When a surface Y atom (bonded to 5 O, and to C of the adsorbate; 1.3 Å below the adsorbate-free surface's top heavy atom) beside the adsorbed product of the step OH* + aniline → NHPh* + H2O on hydroxylated bixbyite Y2O3(111), with 3.1 bridging OH per nm² (coverage 0.52 per nm²) is calculated with r²SCAN+rVV10 (remark: the product may have lower forms), the shortest Y–O bond is 2.16 angstrom, the maximum Y–O bond length is 2.31 angstrom and the Y–C bond length to the adsorbate is 2.87 angstrom.